First-principles data

| crystal | space group | case | functional | remark | result |
|---|---|---|---|---|---|
| NbTiO$_{4}$(100) surface | I$\bar{4}$m2 | 7.8 Å film | PBEsol | - | WF 3.9 eV |
| monoclinic Pb2SeSO6 | Pm | - | PBEsol | - | mean clamped-ion dielectric constant 4.748; zero-frequency electronic refractive index (directional average) 2.179 |
| InAl2P3 | P3m1 | (11-20) surface, 5.9 Å film | PBEsol | - | mean nearest-neighbour (NN) spacing 2.371 Å; geometric slab thickness excluding atomic radii 4.658 Å; shortest interatomic distance 2.320 Å |
| Zn$_{2}$MgO$_{3}$ | P3m1 | neutral vacant oxygen site (site 5 of 6), 36-atom cell, from the pure elements | PBEsol | - | formation enthalpy 3.8 eV |
| BiSb$_{3}$Se$_{2}$Te$_{4}$ | - | nanosheet | revPBE | - | ionization potential 5.1 eV |
| ordered W$_{0.5}$Mo$_{0.5}$Se$_{2}$ | Pmma | - | PBE+D3(BJ) | - | formation energy -0.6 eV/atom |
| MoOSe(001) surface | P2$_{1}$3 | 5.6 Å film | PBE | doubtful: the cells may differ in a second way, such as a distortion that only some of them made, so their differences needn't come from the stated change | WF 4.9 eV |
| MoW$_{2}$Si$_{6}$ | Fmmm | neutral vacant silicon site (next to 1 Mo, 5 Si and 4 W), 27-atom cell | PBE | - | electronic DOS in a window of about ±0.4 eV centered on the Fermi energy 0.342 states/eV per atom |
| Ag2CuAl2 | Immm | - | PET-MAD-S 1.6 (machine-learned potential) | without LO-TO splitting | top zone-centre optical mode 281 cm^-1 |
| SnPb3Se2S2 | Pmm2 | - | SevenNet-0 (machine-learned potential) | - | polycrystalline shear modulus in the Voigt-Reuss-Hill approximation 11.30 GPa; aggregate Young's modulus Y (VRH) 30.56 GPa; highest Γ-point phonon frequency of the simulation cell 195.6 cm^-1; Poisson's ratio (Voigt–Reuss–Hill average) 0.352; aggregate compressional wave velocity V$_{P}$ 2.655 km/s; polycrystalline transverse sound velocity 1.269 km/s |
| WTiSi$_{4}$(110) surface | F222 | 4.0 Å film | vdW-DF2 | doubtful: it includes the strain energy of another functional's geometry | surface formation energy 1.4 J m⁻² |
| VSSe | P3m1 | sheet, 4 layers | PBEsol | doubtful | WF 5.0 eV |